Calculated properties

(-111)-oriented monoclinic ZrO2 after surface hydroxylation (4.5 × 10¹⁴ OH/cm² in bridging sites), surface Zr atom (bonded to 6 O, and to O of the adsorbate; 1.6 Å below the adsorbate-free surface's top heavy atom; one of 2 alike) beside intact adsorbed Si(OEt)4, 0.75 nm⁻² coverage by r²SCAN ΔSCF on r²SCAN+rVV10 geometries (remark: its lab check passed, but had no case like this; its calibration, in a metal, may not carry over; a bond of the surface opens; less sure for a transition metal in a compound) -> core-level Zr 3d5/2 binding energy (from the vacuum level of the adsorbate-free surface, calibrated to one measured line) 186.21 eV